Computed values

When a surface O atom (bonded to 2 Hf, and to Si of the adsorbate; 0.1 Å above the adsorbate-free surface's top heavy atom) beside reacted Si(OEt)4 (split into C6H15O3Si (on Hf and O) and C2H5O (on Hf)) on clean monoclinic HfO₂(001) surface (coverage 0.95 per nm²) is calculated with HSE06 ΔSCF on r²SCAN+rVV10 geometries (remark: its lab check passed, but had no case like this; the surface is metastable, as it has a lower form; other products may be lower), the O 1s binding energy (referenced to the vacuum level of the adsorbate-free surface, calibrated to one measured line) is 537.35 eV and the O 1s BE shift from the substrate signal is 1.31 eV.

When a surface O atom (bonded to Si, and to Si of the adsorbate; 0.3 Å below the adsorbate-free surface's top heavy atom) beside the adsorbed product of the step O-SiH3* + H2O2 → O-SiH2(OOH)* + H2 (earlier: SiH3(NiPr2) binds at O-H and loses NiPr2 as HNiPr2) on α-cristobalite SiO2(101) with 4.9 single silanols per nm² (coverage 0.61 per nm²) is calculated with HSE06 ΔSCF on r²SCAN+rVV10 geometries (remark: its lab check passed, but had no case like this; the product may have lower forms), the O 1s binding energy (referenced to the vacuum level of the adsorbate-free surface, calibrated to one measured line) is 538.01 eV and the O 1s BE shift from the substrate signal is 0.06 eV.